Simulation summary

[r²SCAN] TaLiO3 (R3c), decohesion at a (01-12) layer of interstitial hydrogen atoms, LiNbO3-type structure, 7.12 H per nm² or 2 per primitive cell of the plane, neutral cell, cut between atomic planes 1.03 Å apart, with Li outermost on one side and O on the other, with H on the relaxed surface after cleaving, on the side cut with Li outermost: Bader charge of H (the lower of its 2 distinct values) = -0.07 e, Bader charge of H (the higher of its 2 distinct values) = 0.06 e, shortest H-H distance = 0.751 Å, height of H above the outermost host atom (the lower of its 2 distinct values) = 1.26 Å, height of H above the outermost host atom (the higher of its 2 distinct values) = 1.74 Å
[r²SCAN] single H trapped at an O vacancy in amorphous Sn–Zn–O with an Sn:Zn cation ratio of 1:2, H bound to a pair of Sn atoms at distances of 1.77 and 2.26 Å, q = 0, no O closer to H than the one at 2.53 Å (remark: a learned potential made the glass): Bader charge of H = -0.38 e